Ge2Sb2Te5(0001) on a GaP(110) substrate by r2SCAN+rVV10 with HSE06 band edges → valence offset (film less substrate) 0.497 eV, conduction offset (film less substrate) -1.38 eV
BaNb4O6(100)/cubic ZnS(110) interface by r2SCAN+rVV10 → shortest distance across 2.04 Å, interface dipole -1.05 eV
Ni2Si(100) on top of Y2SiO5(20-1) by r2SCAN+rVV10 with HSE06 band edges (remark: this method failed a lab check: a barrier's change between two metals on one substrate) → electron barrier 2.54 eV, hole barrier 4.02 eV
ThCl4(101) on a BaSnO3(110) substrate by r2SCAN+rVV10 with HSE06 band edges → valence offset (film less substrate) -0.239 eV, conduction offset (film less substrate) 2.26 eV
Bi2Te3 on GaSe by r2SCAN+rVV10 → binding energy 12.7 meV/Å², spacing 3.61 Å, interface dipole 0.0416 eV
MnPt(110) on top of V2MoO8(010) by r2SCAN+rVV10 with HSE06 band edges (remark: this method failed a lab check: a barrier's change between two metals on one substrate) → electron barrier -0.0984 eV, hole barrier 2.05 eV
Pnma NiSi(011) on P21/m V2O5(001) by r2SCAN+rVV10 with HSE06 band edges (remark: this method failed a lab check: a barrier's change between two metals on one substrate) → electron barrier 0.308 eV, hole barrier 2.53 eV
R-3 Ba2BiSbO6(11-20) on P41212 SiO2(100) by r2SCAN+rVV10 → shortest distance across 1.61 Å
Ge(111)/Ta interface by r2SCAN → interface energy 0.344 J/m²
Ni2Si(001)/YOF(01-12) interface, coincidence cell 3 by r2SCAN+rVV10 → shortest distance across 1.69 Å, interface dipole 1.71 eV
I41/a CaWO4(001) on I41/amd In2S3(001) by r2SCAN+rVV10 → work of separation 0.691 J/m², shortest distance across 2.25 Å, interface dipole -0.309 eV
TiAl(101)/trigonal SiO2(10-10) interface by r2SCAN+rVV10 → shortest distance across 2.00 Å
P63/mmc Zn(0001) on R-3m KLaTe2(10-14), fit 2 by r2SCAN+rVV10 → shortest distance across 2.75 Å, interface dipole 0.636 eV
Pnma CaH2(001) on P63/mmc BaAgP(10-12) by r2SCAN+rVV10 with HSE06 band edges → valence offset (film less substrate) -2.52 eV, conduction offset (film less substrate) 0.873 eV
In0.125Al0.3125Ga0.5625P/AlAs on a (001) GaAs substrate by HSE06 + spin-orbit coupling → electron barrier from the first layer into the second 0.0420 eV, hole barrier from the first layer into the second 0.0631 eV, calculated first layer's gap 1.87 eV, calculated second layer's gap 1.97 eV
BaZrN2(001)/AlSb(110) interface by r2SCAN+rVV10 → work of separation 0.364 J/m², shortest distance across 3.53 Å, interface dipole -1.49 eV
Fm-3m ScS(100) on Fm-3m Cu(110), fit 2 by r2SCAN+rVV10 → work of separation 1.91 J/m², shortest distance across 2.31 Å, contact potential -1.74 eV
PtSeS on HfS2 by r2SCAN+rVV10 with HSE06 band edges → electron barrier from the lower sheet into the upper 0.258 eV
cubic C(111)/ZrSe2(0001) interface by r2SCAN+rVV10 → shortest distance across 1.99 Å
TaB2(10-11)/hexagonal Co(0001) interface by r2SCAN+rVV10 → work of separation 4.18 J/m², shortest distance across 2.07 Å, contact potential -0.569 eV
Y2SiO5(001)–Ru(0001) interface by r2SCAN+rVV10 → spacing 1.62 Å
Nb5N6(0001)/MgTe(10-10) interface by r2SCAN+rVV10 (remark: this method failed a lab check: work of separation) → work of separation 1.50 J/m²
ordered Hf0.5Ti0.5N in No. 166 by r2SCAN (remark: the crystal is unstable) → energy given off on taking up solid Ni 0.45 eV per Ni atom
CuNi6Ti in No. 123 by r2SCAN → volume 11.1 Å³ per atom
HfGeTe4(010) on a FeS2(100) substrate by r2SCAN+rVV10 with HSE06 band edges → valence offset (film less substrate) 1.41 eV, conduction offset (film less substrate) -0.174 eV
SrGeO3/NaTaO3 on a (001) SrGeO3 substrate by a dielectric-dependent hybrid + spin-orbit coupling (remark: this method failed a lab check: barrier for electrons) → electron barrier from the first layer into the second 1.51 eV
I4/m Ti4O5(101) on Pmn21 Ag3AsS4(010) by r2SCAN+rVV10 (remark: this method failed a lab check: work of separation) → work of separation 3.61 J/m²
In0.375Al0.4375Ga0.1875Sb/AlSb on a (001) In0.375Al0.4375Ga0.1875Sb substrate by HSE06 + spin-orbit coupling → electron barrier from the first layer into the second 0.208 eV, hole barrier from the first layer into the second 0.195 eV, calculated first layer's gap 0.897 eV, calculated second layer's gap 1.30 eV
GaAs/GaAs0.5P0.5 on a (001) GaAs substrate by HSE06 + spin-orbit coupling → electron barrier from the first layer into the second 0.285 eV, hole barrier from the first layer into the second 0.144 eV, calculated first layer's gap 1.30 eV, calculated second layer's gap 1.73 eV
LuS(100)/Cs(100) interface by r2SCAN+rVV10 → work of separation 0.275 J/m², shortest distance across 3.68 Å, contact potential 0.308 eV
PtSi(011)/MoSi2(101) interface by r2SCAN+rVV10 → work of separation 2.51 J/m², shortest distance across 2.23 Å, contact potential -0.0988 eV
Ge(111)/Ir interface by r2SCAN with HSE06 band edges → electron barrier 0.656 eV, hole barrier -0.00347 eV [experiment: Ir on Ge: Schottky barrier for electrons = 0.42 eV (300 K, n-type; average where reported values spread)]